Simulation summary

Zr4Ag3Pd5Sn4 (P-43m, #215); optB88-vdW; density of states N(E) averaged over approximately E_F ± 0.4 eV: 0.352 states/eV per atom
Hf9Zr3N5F (P-1, #2), dopants on nearby sites; DFT (PBEsol); density of states N(E) averaged over approximately E_F ± 0.4 eV: 0.613 states/eV per atom; defect pairing energy (negative when pairing is favourable): -0.055 eV
In5NP4 (Cm, #8), neutral indium self-interstitial, pure-element reservoirs, 30-atom supercell; hybrid DFT (HSE06) (remark: doubtful: it includes the strain energy of another functional's geometry); formation enthalpy: 0.71 eV
In3GaAs4 (Pm, #6), neutral arsenic self-interstitial, 32-atom supercell; DFT (r2SCAN); maximum atomic displacement in the host lattice: 1.214 Å